(11-20) BaLa2Co surface in R-3m, 6.0 Å thick film; vdW-DF2; electron work function 2.83 eV
antifluorite dimagnesium germanide in Fm-3m, substitutional calcium impurity at the magnesium site, substituted fraction x = 1/16; r²SCAN+D3(BJ)-ATM; theoretical largest energy gap near the Fermi level 0.561 eV; theoretical occupied-unoccupied gap 0.561 eV; vs experiment: undoped Mg2Ge (Fm-3m): band gap = 0.57 eV
(110) PdAg2GaF6 surface in P-1, 12.9 Å thick film; r2SCAN meta-GGA (remark: doubtful: the cells may differ in a second way, such as a distortion that only some of them made, so their differences needn't come from the stated change); near-Fermi-level density of states (DOS, window half-width ≈ 0.2 eV) 0.342 states/eV per atom
TaFe2Al in P4/mmm, substitutional zinc impurity at the aluminum site, substituted fraction x = 1/8; r2SCAN meta-GGA; energy of substitution 1.49 eV
La4Fe4Si5Ge3 in Cm; HISS; theoretical band gap Eg 0.00 eV
Cu4Al in P-3m1; r2SCAN meta-GGA; V/N 12.2 Å^3/atom
Lu2SnCl2 in P-3m1, sheet, 1-layer; DFT-LDA; near-Fermi-level density of states (DOS, window half-width ≈ 0.2 eV) 0.295 states/eV per atom
chalcopyrite cadmium germanium diarsenide, substitutional gold impurity at the germanium site, substituted fraction x = 1/8; r2SCAN meta-GGA; energy of substitution 1.66 eV
Ruddlesden-Popper Rb3Cd2Cl7; r2SCAN meta-GGA (remark: doubtful); orientationally averaged effective hole mass (harmonic average) 2.010 m_e
Ag7In in Fm-3m, substitutional lead impurity at the indium site, substituted fraction x = 1/4; PET-OMAD-S (machine-learned potential); energy of substitution 0.76 eV
La3YPo4 in Pm-3m; HISS; V/N 35.1 Å^3/atom
ScGeSb3Te7 in P3m1; vdW-DF2; theoretical largest energy gap near the Fermi level 0.431 eV; theoretical occupied-unoccupied gap 0.431 eV
HgZnTe2 in P1, neutral native zinc interstitial, supercell of 24 atoms; LC-ωPBE+SOC; theoretical largest energy gap near the Fermi level 4.199 eV; theoretical occupied-unoccupied gap 4.199 eV
ScPt2Zn3 in P6/mmm, neutral zinc-site vacancy, 36-atom supercell, referenced to the pure elements; r²SCAN+SOC; energy of formation 1.03 eV
Ba2NiB2O6 in C2/m; N12-SX; magnetic moment 0.18 μ_B/atom
Pd2AuAg2In2 in C2/m; r2SCAN meta-GGA; lattice parameter along the a axis 9.284 Å; cell length b 4.159 Å; lattice constant c 6.476 Å; calculated density 11.43 g cm⁻³; mean nearest-neighbor separation 2.790 Å; conventional unit-cell parameter β 96.24 °
Sr8AuAs5 in I-4, neutral arsenic-site vacancy (site 2 of 2), supercell of 28 atoms; TM; net spin magnetization integrated over the cell 1 μB; maximum local spin moment 0.041 μB
Fe4ZnGa in C2/m, (110) surface, 7.0 Å film; HSE06 hybrid DFT (remark: doubtful: it includes the strain energy of another functional's geometry); surface formation energy 1.11 J/m²
GaAl4P4As in Cm; HSE06 hybrid DFT; lattice parameter along the a axis 12.92 Å; cell length b 3.896 Å; lattice constant c 9.543 Å; calculated density 2.991 g cm⁻³; mean nearest-neighbor separation 2.375 Å; conventional unit-cell parameter β 119.5 °
La3IrO7 in Cmcm, Rh substituting for Ir, 1 in 4; HISS; net spin magnetization integrated over the cell 8 μB; maximum local spin moment 1.305 μB
InAsS3, substitutional titanium impurity at the arsenic site in a sheet, substituted fraction x = 1/4; HSEsol (remark: doubtful); CBM depth below vacuum 4.92 eV
FeCo4Ni in P3m1, (11-20) surface, 6.1 Å film; HSE06 hybrid DFT (remark: doubtful: the cells may differ in a second way, such as a distortion that only some of them made, so their differences needn't come from the stated change); magnetic moment 1.97 μ_B/atom
Cs2RbFeF6 in Fm-3m, (110) surface, 9.7 Å film; DFT-LDA; magnetic moment 0.50 μ_B/atom
BaMg2Ag2Ga2 in R-3m; optPBE-vdW; near-Fermi-level density of states (DOS, window half-width ≈ 0.2 eV) 0.541 states/eV per atom